Simulation summary

At the optB88-vdW//r²SCAN+rVV10 level, the reaction [C5H6O2]H* + TiCl4 → [C5H6O2]TiCl3* + HCl at a full inhibitor layer of acetylacetone (enol) (bound by Hacac → C5H7O2* + ½ H2; 2.5 per nm²) on bare ruthenium(0001) (simulation cell cross-section 1.57 nm²) (remark: not checked against measurements) shows a reaction energy including product desorption, relative to the separated reactants of -0.02 eV.
According to optB88-vdW//rev-vdW-DF2, H2O* + Br* → HBr* + OH* on Mo(110) predosed to 6.2 Br per nm² (cell cross-section 1.12 nm^2) (remark: not checked against measurements) has a Δ_rE for separately adsorbed species of 1.03 eV.
According to optB88-vdW//r²SCAN+rVV10, the reaction Mo(CO)6 → Mo(CO)5* + CO on amorphous SiO2 with 4.1 F per nm² (1.45 nm² cell) (remark: not checked against measurements; one patch of a glass that a learned potential made; the slab has a lower form) has a final-state energy with products adsorbed, relative to reactants at infinite separation of 0.69 eV, a reaction energy including product desorption, relative to the separated reactants of 0.85 eV and an E_des of the gaseous product of 0.16 eV.